Simulation summary

Q: What does PET-OMAD-S (machine-learned potential) give for ZnBaO2 in #166?
A: The κl,avg (300 K) is 6.513 W/(m·K), the phonon thermal conductivity perpendicular to the c-axis at 300 K is 5.863 W/(m·K), the κph ∥ c at 300 K is 7.812 W/(m·K) and the directionally averaged lattice thermal conductivity at 300 K without isotope scattering is 6.558 W/(m·K).